Relaxed structures from a DFT study of F on As's site in Al8SbAs7 (F-43m)

They can include metastable forms and reference structures, such as a clean host or a free molecule. Learned potentials proposed many of the starting structures, and made any amorphous part.

A periodic cell (Al32As27FSb4, charge -2), relaxed in HSE06 with forces of up to 0.21 eV/Å left:
64
Lattice="0 11.485 0 -11.485 0 0 0 0 11.485" pbc="T T T"
As -11.442 5.733 0.015
As -8.609 8.59 0.023
As -8.466 2.942 0.106
Sb -5.899 5.505 0.273
Al -4.174 1.304 1.139
Al -9.955 1.528 1.418
Al -4.292 7.188 1.44
Al -1.41 4.336 1.459
Al -9.96 7.09 1.496
Al -7.19 10.045 1.458
Al -1.486 9.969 1.475
F -5.34 2.428 1.799
Al -6.554 3.778 2.505
As -2.881 0.022 2.83
As -11.454 2.891 2.869
As -8.471 5.655 2.908
As -2.844 5.805 2.867
As -11.455 8.596 2.861
As -5.754 8.602 2.877
As -8.67 11.473 2.85
Al -7.43 1.809 4.029
Al -4.575 4.495 4.129
Al -4.331 10.068 4.236
Al -1.482 1.512 4.284
Al -9.988 4.317 4.284
Al -1.513 7.294 4.25
Al -10.083 10.078 4.293
Al -7.225 7.196 4.359
Sb -5.881 0.194 5.571
As -3.005 2.98 5.611
As -0.047 0.045 5.713
As -2.929 8.677 5.736
As -8.696 2.92 5.839
As -5.771 5.84 5.838
Sb -0.044 5.794 5.767
As -8.65 8.668 5.759
Al -4.309 1.546 7.141
Al -10.102 1.448 7.192
Al -7.198 4.342 7.215
Al -1.579 4.261 7.192
Al -4.324 7.226 7.226
Al -7.221 10.073 7.182
Al -1.458 10.084 7.153
Al -9.991 7.251 7.268
As -2.929 0.028 8.548
As -8.637 0.01 8.602
As -5.755 2.883 8.625
As -0.027 2.913 8.585
As -2.9 5.761 8.646
As -5.796 8.606 8.635
As -0.028 8.635 8.616
As -8.63 5.747 8.671
Al -1.485 1.493 9.913
Al -9.986 9.981 10.001
Al -4.321 10.02 9.994
Al -7.245 1.467 10.067
Al -9.993 4.232 10.123
Al -4.325 4.307 10.06
Al -7.19 7.126 10.121
Al -1.416 7.16 10.07
As -2.786 2.91 11.407
As -5.773 11.411 11.395
Sb -0.022 0.011 11.459
As -2.889 8.605 11.459

A periodic cell (Al32As27FSb4, charge +2), relaxed in DD-RSH-CAM with forces of up to 0.27 eV/Å left:
64
Lattice="0 11.485 0 -11.485 0 0 0 0 11.485" pbc="T T T"
As -8.584 8.605 0
Sb -5.779 5.585 0.153
Al -3.896 1.069 1.055
Al -1.352 4.303 1.436
Al -10.027 7.17 1.421
Al -7.168 10.028 1.444
Al -10.04 1.446 1.452
Al -4.274 7.225 1.483
Al -1.464 9.931 1.475
Al -7.392 4.115 1.624
As -2.795 5.784 2.825
As -8.633 11.474 2.825
As -11.448 2.872 2.867
F -6.797 2.864 2.876
As -8.634 5.75 2.92
As -11.428 8.617 2.866
As -5.738 8.609 2.867
As -2.81 11.452 2.904
Al -7.386 1.615 4.124
Al -4.278 9.995 4.247
Al -1.362 1.444 4.295
Al -10.04 4.287 4.293
Al -7.166 7.195 4.302
Al -1.459 7.301 4.26
Al -10.032 10.057 4.32
Al -3.897 4.684 4.669
Sb -5.765 0.153 5.587
As -8.587 8.626 5.734
As -2.884 8.643 5.746
As -11.468 11.483 5.74
As -2.81 2.836 5.772
As -8.634 2.913 5.75
As -5.752 5.767 5.77
Sb -0.023 5.787 5.782
Al -10.033 1.419 7.167
Al -4.277 1.492 7.228
Al -7.168 4.295 7.196
Al -4.294 7.21 7.21
Al -7.202 10.053 7.171
Al -1.417 10.053 7.17
Al -1.464 4.265 7.293
Al -9.959 7.254 7.25
As -8.588 0.005 8.598
As -11.428 2.874 8.607
As -5.738 2.871 8.614
As -8.584 5.738 8.619
As -2.881 5.753 8.64
As -11.478 8.616 8.608
As -5.762 8.612 8.611
As -2.883 11.477 8.581
Al -1.459 1.479 9.923
Al -7.166 1.436 10.028
Al -4.275 4.255 9.999
Al -1.413 7.175 10.049
Al -9.959 9.973 9.97
Al -4.294 10.014 10.014
Al -10.026 4.318 10.055
Al -7.202 7.169 10.055
As -2.795 2.914 11.439
Sb -0.024 11.442 11.437
As -8.633 2.819 11.474
As -11.458 5.75 11.474
As -2.881 8.584 11.471
As -5.752 11.453 11.456

A periodic cell (Al32As27FSb4, charge +1, net moment 1 μB), relaxed in DD-RSH-CAM with forces of up to 0.27 eV/Å left:
64
Lattice="0 11.485 0 -11.485 0 0 0 0 11.485" pbc="T T T"
As -5.715 0.026 0.025
As -8.574 8.61 0
Sb -5.78 5.596 0.142
Al -4.081 1.34 1.326
Al -1.373 4.319 1.418
Al -10.026 7.177 1.421
Al -7.153 10.051 1.433
Al -10.042 1.455 1.459
Al -4.259 7.216 1.487
Al -1.474 9.947 1.476
Al -7.385 4.117 1.62
As -2.8 5.774 2.834
As -8.642 11.465 2.83
As -11.472 2.871 2.866
F -6.892 2.857 2.877
As -8.635 5.751 2.913
As -11.442 8.614 2.866
As -5.734 8.611 2.865
As -2.807 11.461 2.892
Al -7.397 1.604 4.133
Al -4.261 10.007 4.238
Al -1.378 1.423 4.314
Al -10.043 4.278 4.283
Al -7.151 7.172 4.306
Al -1.473 7.281 4.256
Al -10.034 10.042 4.317
Al -4.083 4.409 4.396
Sb -5.767 0.147 5.59
As -5.715 5.713 5.711
As -8.576 8.616 5.732
As -2.883 8.639 5.743
As -11.456 11.474 5.748
As -2.806 2.845 5.761
As -8.642 2.907 5.756
Sb -0.019 5.782 5.777
Al -10.034 1.419 7.18
Al -4.261 1.499 7.215
Al -7.153 4.304 7.171
Al -9.955 7.247 7.245
Al -4.296 7.176 7.173
Al -7.196 10.045 7.177
Al -1.421 10.051 7.171
Al -1.474 4.261 7.275
As -8.576 0.005 8.606
As -11.441 2.871 8.608
As -5.734 2.872 8.611
As -8.574 5.737 8.613
As -2.88 5.751 8.632
As -11.473 8.614 8.608
As -5.737 8.616 8.606
As -2.883 11.479 8.583
Al -1.473 1.482 9.941
Al -7.151 1.432 10.05
Al -10.026 4.316 10.044
Al -4.26 4.251 10.006
Al -7.193 7.182 10.04
Al -1.417 7.175 10.047
Al -9.955 9.977 9.974
Al -4.296 10.049 10.046
As -2.799 2.904 11.448
Sb -0.019 11.446 11.44
As -8.635 2.825 11.471
As -11.449 5.755 11.467
As -2.88 8.59 11.471

A periodic cell (Al32As27FSb4), relaxed in DD-RSH-CAM with forces of up to 0.26 eV/Å left:
64
Lattice="0 11.485 0 -11.485 0 0 0 0 11.485" pbc="T T T"
As -8.669 2.835 0.013
As -8.579 8.623 0.015
As -2.939 8.571 0.002
As -5.693 0.129 0.142
Sb -5.909 5.492 0.25
Al -1.367 4.334 1.408
Al -10.037 7.18 1.433
Al -10.071 1.432 1.455
Al -4.33 7.165 1.48
Al -1.526 9.934 1.488
Al -7.172 10.089 1.46
Al -4.102 1.556 1.561
Al -7.395 3.853 1.888
As -2.818 5.763 2.827
F -4.443 2.874 2.866
As -0.004 2.866 2.876
As -8.669 5.729 2.907
As -11.479 8.606 2.88
As -5.761 8.605 2.876
As -8.667 11.482 2.857
As -2.825 11.459 2.922
Al -7.377 1.85 3.893
Al -4.103 4.18 4.185
Al -1.369 1.396 4.345
Al -10.07 4.287 4.31
Al -7.172 7.125 4.299
Al -1.525 7.278 4.267
Al -10.037 10.033 4.323
Al -4.325 10.037 4.267
Sb -5.88 0.222 5.521
As -5.693 5.6 5.612
As -8.668 2.885 5.746
As -8.58 8.595 5.739
As -2.825 2.819 5.768
Sb -0.071 5.785 5.8
As -2.939 8.642 5.755
As -11.457 11.445 5.781
Al -7.172 4.282 7.138
Al -4.346 7.129 7.145
Al -10.038 1.419 7.194
Al -4.325 1.474 7.19
Al -1.46 10.04 7.187
Al -7.204 10.064 7.163
Al -1.526 4.254 7.292
Al -9.975 7.241 7.252
As -8.581 0.003 8.632
As -11.48 2.862 8.621
As -5.761 2.866 8.622
As -8.58 5.726 8.604
As -5.768 8.603 8.624
As -0.013 8.608 8.618
As -2.939 11.472 8.585
As -2.938 5.74 8.655
Al -1.525 1.474 9.949
Al -10.037 4.308 10.047
Al -1.462 7.177 10.05
Al -9.975 9.975 9.985
Al -7.172 1.442 10.102
Al -4.33 4.262 10.061
Al -7.21 7.141 10.086
Al -4.345 10.081 10.098
Sb -0.071 11.426 11.442
As -2.818 2.915 11.463
As -11.455 5.774 11.453

A periodic cell (Al32As27FSb4, charge -1, net moment 1 μB), relaxed in DD-RSH-CAM with forces of up to 0.44 eV/Å left:
64
Lattice="0 11.485 0 -11.485 0 0 0 0 11.485" pbc="T T T"
As -11.459 5.741 0.028
As -8.612 8.607 0.033
As -8.458 2.908 0.154
Sb -5.857 5.545 0.238
Al -4.208 1.34 1.148
Al -9.971 1.506 1.472
Al -1.423 4.323 1.459
Al -9.992 7.123 1.489
Al -4.282 7.207 1.468
Al -1.498 9.988 1.486
Al -7.185 10.058 1.462
F -5.41 2.472 1.732
Al -6.819 3.756 2.146
As -2.904 0.049 2.829
As -8.619 0.026 2.884
As -11.469 2.892 2.881
As -8.507 5.671 2.879
As -2.893 5.75 2.88
As -11.473 8.611 2.875
As -5.758 8.61 2.881
Al -7.349 1.848 4.068
Al -4.536 4.386 4.21
Al -1.537 7.275 4.248
Al -4.323 10.07 4.232
Al -1.477 1.493 4.291
Al -10.001 4.323 4.274
Al -7.233 7.195 4.335
Al -10.069 10.088 4.303
Sb -5.854 0.198 5.586
As -0.038 0.043 5.722
As -2.972 2.943 5.662
As -2.93 8.675 5.729
As -8.684 2.935 5.817
As -5.794 5.801 5.796
Sb -0.044 5.798 5.765
As -8.642 8.663 5.759
Al -10.083 1.448 7.185
Al -4.294 1.526 7.184
Al -7.203 4.335 7.222
Al -1.545 4.265 7.223
Al -4.324 7.204 7.188
Al -7.223 10.075 7.187
Al -1.449 10.074 7.153
Al -9.992 7.255 7.269
As -8.628 0.025 8.614
As -2.904 0.013 8.566
As -11.463 2.915 8.615
As -5.753 2.885 8.632
As -2.898 5.767 8.635
As -5.787 8.594 8.614
As -0.023 8.636 8.62
As -8.623 5.754 8.675
Al -1.465 1.492 9.922
Al -4.299 4.296 10.044
Al -9.981 9.986 10
Al -4.307 10.002 9.993
Al -7.203 1.45 10.08
Al -7.204 7.156 10.114
Al -1.418 7.165 10.068
Al -9.976 4.276 10.158
As -2.785 2.904 11.405
As -5.755 11.396 11.398
Sb -0.008 0.01 11.471
As -2.88 8.601 11.472

A periodic cell (Al32As27FSb4, charge -2), relaxed in DD-RSH-CAM with forces of up to 0.47 eV/Å left:
64
Lattice="0 11.485 0 -11.485 0 0 0 0 11.485" pbc="T T T"
As -11.442 5.733 0.015
As -8.609 8.59 0.024
As -8.462 2.945 0.109
Sb -5.904 5.502 0.276
Al -4.184 1.313 1.146
Al -9.953 1.53 1.42
Al -4.292 7.189 1.439
Al -1.41 4.337 1.46
Al -9.957 7.088 1.497
Al -7.19 10.045 1.459
Al -1.488 9.969 1.477
F -5.343 2.429 1.797
Al -6.549 3.77 2.494
As -2.885 0.026 2.83
As -11.454 2.891 2.869
As -8.463 5.65 2.903
As -2.846 5.804 2.867
As -11.454 8.595 2.861
As -5.753 8.601 2.877
As -8.669 11.474 2.851
Al -7.427 1.81 4.027
Al -4.574 4.489 4.127
Al -1.514 7.295 4.249
Al -4.33 10.068 4.236
Al -1.483 1.512 4.284
Al -9.985 4.316 4.281
Al -10.083 10.078 4.294
Al -7.225 7.195 4.357
Sb -5.882 0.196 5.569
As -3.006 2.98 5.61
As -0.048 0.045 5.713
As -2.929 8.677 5.736
As -8.694 2.919 5.838
As -5.77 5.838 5.834
Sb -0.043 5.794 5.766
As -8.649 8.668 5.758
Al -4.308 1.546 7.142
Al -10.102 1.447 7.191
Al -7.197 4.341 7.214
Al -1.58 4.26 7.193
Al -4.324 7.225 7.225
Al -7.221 10.072 7.183
Al -1.458 10.083 7.153
Al -9.989 7.252 7.269
As -2.929 0.028 8.548
As -8.637 0.011 8.602
As -5.755 2.883 8.625
As -0.026 2.914 8.586
As -2.9 5.76 8.646
As -5.796 8.605 8.635
As -0.028 8.636 8.616
As -8.629 5.746 8.671
Al -1.488 1.495 9.914
Al -9.985 9.981 10.001
Al -4.322 10.021 9.995
Al -7.244 1.468 10.068
Al -9.993 4.232 10.124
Al -4.326 4.308 10.06
Al -7.191 7.127 10.12
Al -1.416 7.161 10.071
As -2.789 2.912 11.41
As -5.774 11.413 11.398
Sb -0.021 0.013 11.46
As -2.889 8.606 11.459
